Simulation summary

[PBEsol+SOC] orthorhombic Al2InNAs2 in Immm, No. 71 (remark: doubtful: it includes the strain energy of another functional's geometry): formation energy = -0.17 eV/atom
[PBEsol] MgTiAu4 in Cmmm (remark: without LO-TO splitting): highest zone-center phonon frequency = 266 cm-1